Simulation summary

[a mean-field microkinetic model on RPBE//rev-vdW-DF2 (worse than guessing on published processes)] PtF₆–purge–SiCl₄–purge–H₂–purge sequence for thermal ALD of PtSi on the Si-terminated PtSi(011) substrate (lattice constants b < a < c), doses: 10 Pa for 2 s then 100 Pa for 10 s then 100 Pa for 10 s, with 5 s purges (remark: this model missed its lab check; saturation is unsure, as dense layers rebuild the surface; self-limited growth, off the film's composition): net Pt growth per cycle (400 °C) = 0.66 atoms/nm², net Si growth per cycle (400 °C) = 0.00 atoms/nm²